## TiTe5 in Cmcm, (021) surface
r²SCAN+rVV10 results
work function: 4.6 eV

## C15 ScAl2 in Fd-3m, (331) surface
DFT (r2SCAN) results
work function: 3.7 eV

## InTe2(001) surface in Cmcm
r²SCAN+rVV10 results
work function: 4.4 eV

## rocksalt thorium monophosphide(100) surface
DFT (r2SCAN) results
work function: 2.9 eV

## Pt2Tl3(01-12) surface in R-3c
DFT (r2SCAN) results
work function: 4.0 eV

## B2 ScZn(110) surface
r²SCAN+rVV10 results
work function: 4.0 eV

## RuIr8As23(010) surface in Pm
DFT (r2SCAN) results
work function: 4.8 eV

## NdCu2Sn2(40-1) surface in C2/m
r²SCAN+rVV10 results
work function: 4.1 eV